When the (10-10) surface of FeNiP (P-62m) (ending in Fe over P) is calculated with DFT-r2SCAN, the surface formation energy is 1.60 J m-2.
When the monoclinic V2O3(100) surface (top layer O, then V) is calculated with r²SCAN+U, the surface formation energy is 1.33 J m-2.
We ran DFT-r2SCAN on the TaRuPd2(001) surface (P4/mmm) (top layer a half layer of Pd, then TaRu) and found that its surface formation energy is 2.34 J m-2.
We ran DFT-r2SCAN on the Pr2BiO2(103) surface (I4/mmm) (top layer O, then Pr2Bi) and found that its surface formation energy is 0.77 J m-2.
We ran DFT-r2SCAN on the (010) surface of YMg2Co (P-1) (ending in Mg over MgCo) and found that its surface formation energy is 1.07 J m-2.
We ran DFT-r2SCAN on the BaPtGe(110) surface (P213) (top layer Ba, then BaPtGe) and found that its surface formation energy is 0.84 J m-2.
When the NiV2Te2O10(101) surface (P-1) (top layer O, then a half layer of Te and O) is calculated with r²SCAN+U, the surface formation energy is 0.60 J m-2.
When the Y2CoC(001) surface (Immm) (top layer Y, then CoC) is calculated with r²SCAN+rVV10, the surface formation energy is 0.97 J m-2.